First-principles data

With LDA, we obtain for the (100) surface of AgIn8 (space group I4/mmm) (19.6 Å film) (remark: doubtful: it includes the strain energy of another functional's geometry) a surface energy of 0.51 J/m². Calculations on the (110) surface plane of monoclinic intermetallic Mg4Pt2Ga3 (space group C2/m, No. 12) (8.1 Å thick layer) with MACE-MPA-0 (machine-learned potential) yield a surface energy of 0.93 J/m².